optB88-vdW gives BiLu2Sb (R-3m, #166) (remark: doubtful: it includes the strain energy of another functional's geometry) a heat of formation of -0.90 eV atom⁻¹.

PET-OMAD-S (machine-learned potential) predicts that Ge4SnSe2Te3 (R3m) has a heat of formation of -0.18 eV atom⁻¹.

r²SCAN+rVV10 gives HfNiSi3 (Cmmm, #65) a heat of formation of -0.56 eV atom⁻¹.

vdW-DF-cx predicts that C12H8Br2AgN4 (P-1, #2) (remark: doubtful: it includes the strain energy of another functional's geometry) has a heat of formation of 0.08 eV atom⁻¹.

PET-OMat-S (machine-learned potential) predicts that Co3MnPd3Pt (P4mm, #99) has a heat of formation of -0.06 eV atom⁻¹.

DFT-PBEsol predicts that Li8O8SnTi (Amm2, #38) has a heat of formation of -2.20 eV atom⁻¹.

DFT (LDA) gives AsBiIn2 (P-4m2, #115) a heat of formation of -0.05 eV atom⁻¹.

DFT-r2SCAN gives CsSe4TlY2 (P-6m2, #187) a heat of formation of -1.83 eV atom⁻¹.

DFT-r2SCAN predicts that Zr3Ga5 (Pmmm) has a heat of formation of -0.59 eV atom⁻¹.

DFT-PBEsol gives Mo3Co2NiSi3 (P3m1) a heat of formation of -0.04 eV atom⁻¹.

RPA@r²SCAN gives B6NP5 (Pmm2, #25) a heat of formation of -0.43 eV atom⁻¹.

MS-B86bl gives Al5LuMn2 (I4/mmm, #139) (remark: doubtful: it includes the strain energy of another functional's geometry) a heat of formation of -0.34 eV atom⁻¹.

PET-OMat-S (machine-learned potential) predicts that AsMnMo (P4/nmm, #129) (remark: not the ground state) has a heat of formation of -0.05 eV atom⁻¹.

DFT-r2SCAN predicts that Ga8Al4AsPSb10 (Cm) has a heat of formation of -0.25 eV atom⁻¹.

AM05 gives NiPtSi4Zr2 (Pm, #6) (remark: doubtful: it includes the strain energy of another functional's geometry) a heat of formation of -0.59 eV atom⁻¹.

DFT-PBEsol predicts that AgMgY2 (P4/mmm, #123) has a heat of formation of -0.22 eV atom⁻¹.